Compound, Space group, System, Method, Result
Mo₃TaC₄, Pm3̄m, -, hybrid DFT (HSE06), calculated E_gap 0.00 eV
Sn₃GaAg₄Sr₂, C222, "Ba-for-Sr substitution, 1 in every 6 substituted", hybrid DFT (HSE06), "near-Fermi-level density of states (DOS, window half-width ≈ 0.4 eV) 0.407 states/eV per atom"